First-principles data

Br₆LiPbPu (P3̄1c) was studied in r2SCAN+rVV10, where its spontaneous magnetization equals 0.20 T.
Within DFT-r2SCAN, Ti3Fe2Ga3 (P-62m) is found to have a spontaneous magnetization of 0.17 T and a spin polarization P at the Fermi energy of -9 %.
Mn₅Sb₂ (Ibam) was studied in DFT-r2SCAN, where its spontaneous magnetization equals 0.13 T and its spin polarization P at the Fermi energy equals -54 %.
Br₄I₂Tl₂U (C2/m) was studied in r2SCAN+U, where its spontaneous magnetization equals 0.066 T.
Within DFT-r2SCAN, Ce2NiO2Se2 (P-4m2) is found to have a spontaneous magnetization of 0.008 T and a spin polarization P at the Fermi energy of 81 %.
Within DFT-r2SCAN, MnNb₃S₆ (P6₃22) is found to have a spontaneous magnetization of 0.27 T and a spin polarization P at the Fermi energy of 55 %.
Within r2SCAN+rVV10, Nb₃SeTe₇W (R3m) is found to have a spontaneous magnetization of 0.031 T and a spin polarization P at the Fermi energy of -12 %.
AuCo₄Ta (F4̄3m) was studied in DFT-r2SCAN, where its spontaneous magnetization equals 0.91 T and its spin polarization P at the Fermi energy equals -76 %.
AgF₆Si (P1̄) was studied in DFT-r2SCAN, where its spontaneous magnetization equals 0.12 T.
B₂Co₃V₂ (Cmmm) was studied in DFT-r2SCAN, where its spontaneous magnetization equals 0.79 T and its spin polarization P at the Fermi energy equals -17 %.
Within r2SCAN+U, F₆FeRe (C2/m) is found to have a spontaneous magnetization of 0.10 T.
F₆MgMn₂ (R3̄) was studied in r2SCAN+U, where its spontaneous magnetization equals 0.86 T.
Cl₈Fe₂NaSr (C2/m) was studied in r2SCAN+U+rVV10, where its spontaneous magnetization equals 0.32 T and its spin polarization P at the Fermi energy equals -100 %.
CeCsI₆K₂ (R3) was studied in r2SCAN+U, where its spontaneous magnetization equals 0.022 T.
Within r2SCAN+U, CrO₉Sb₂Sr₃ (P3̄m1) is found to have a spontaneous magnetization of 0.21 T and a spin polarization P at the Fermi energy of 24 %.
F₇MoSr (P2₁) was studied in r2SCAN+U, where its spontaneous magnetization equals 0.10 T.